Simulation summary

We ran PBE0-D3(BJ) on gaseous TaCl4(OSiH3) and found that its shortest Ta-Cl distance, centre to ligand is 2.283 Å, its d_max(Ta-Cl), center to ligand is 2.334 Å, its central-atom-to-ligand Ta-O distance is 1.831 Å, its IAO atomic charge at the Ta centre is 1.46 e and its Q_Bader of the central Ta is 2.73 e. We ran ωB97X-D3(BJ) on gaseous TaCl4(NEtMe)⁺ (doublet, cation of: tetrachloro(ethylmethylamido)tantalum) (remark: the ion is at best metastable) and found that its distance from the Ta centre to the nearest ligand Cl atom is 2.225 Å, its longest Ta–Cl distance from the central atom to a ligand is 2.292 Å, its d(Ta–N) is 2.142 Å, its minimum bond angle θ(Cl–Ta–Cl) is 97 deg, its widest Cl–Ta–Cl angle is 155 deg and its smallest chlorine–tantalum–nitrogen angle is 78 deg. We ran ωB97X-D3(BJ) on gaseous TaCl4(OSiMe3) (name: tetrachloro(trimethylsiloxo)tantalum) and found that its distance from the Ta centre to the nearest ligand Cl atom is 2.301 Å, its longest Ta–Cl distance from the central atom to a ligand is 2.346 Å, its d(Ta–O) is 1.810 Å, its minimum bond angle θ(Cl–Ta–Cl) is 88 deg, its widest Cl–Ta–Cl angle is 171 deg and its smallest chlorine–tantalum–oxygen angle is 93 deg. When gaseous TaCl4(dmae)⁻ (doublet, anion of: tetrachloro(2-dimethylaminoethoxo)tantalum) is calculated with ωB97X-D3(BJ), the distance from the Ta centre to the nearest ligand Cl atom is 2.371 Å, the longest Ta–Cl distance from the central atom to a ligand is 2.453 Å, the d(Ta–O) is 1.916 Å, the d(Ta–N) is 2.452 Å, the minimum bond angle θ(Cl–Ta–Cl) is 89 deg and the widest Cl–Ta–Cl angle is 178 deg. We ran ωB97X-D3(BJ) on gaseous TaCl5(NMe3) (name: pentachloro(trimethylamine)tantalum) and found that its distance from the Ta centre to the nearest ligand Cl atom is 2.271 Å, its longest Ta–Cl distance from the central atom to a ligand is 2.332 Å, its d(Ta–N) is 2.461 Å, its minimum bond angle θ(Cl–Ta–Cl) is 88 deg, its widest Cl–Ta–Cl angle is 171 deg and its smallest chlorine–tantalum–nitrogen angle is 82 deg. We ran PBE0-D3(BJ) on gaseous TaCl4(NHMe) and found that its shortest Ta-Cl distance, centre to ligand is 2.292 Å, its d_max(Ta-Cl), center to ligand is 2.331 Å, its central-atom-to-ligand Ta-N distance is 1.933 Å, its IAO atomic charge at the Ta centre is 1.39 e and its Q_Bader of the central Ta is 2.64 e. When gaseous TaCl5(NHMe2)⁻ (doublet, anion of: pentachloro(dimethylamine)tantalum) is calculated with ωB97X-D3(BJ), the distance from the Ta centre to the nearest ligand Cl atom is 2.359 Å, the longest Ta–Cl distance from the central atom to a ligand is 2.432 Å, the d(Ta–N) is 2.357 Å, the minimum bond angle θ(Cl–Ta–Cl) is 89 deg, the widest Cl–Ta–Cl angle is 175 deg and the smallest chlorine–tantalum–nitrogen angle is 78 deg. When gaseous TaCl4(OtBu)⁺ (doublet, cation of: (tert-butoxo)tetrachlorotantalum) is calculated with ωB97X-D3(BJ), the distance from the Ta centre to the nearest ligand Cl atom is 2.246 Å, the longest Ta–Cl distance from the central atom to a ligand is 2.428 Å, the d(Ta–O) is 1.763 Å, the minimum bond angle θ(Cl–Ta–Cl) is 63 deg, the widest Cl–Ta–Cl angle is 144 deg and the smallest chlorine–tantalum–oxygen angle is 105 deg.